L12 Fe<sub>3</sub>Ga; HSE06 hybrid DFT; largest single-site spin moment (m<sub>max</sub>) 2.987 μB [experimental value: Fe3Ga (Fm-3m): ordered moment = 1.5 μB (for Fe, 298 K, site A)]
Hf<sub>2</sub>Te, (100) thin film, roughly 8 Å in thickness, outermost Hf sites occupied by Ti; HISS; largest single-site spin moment (m<sub>max</sub>) 1.147 μB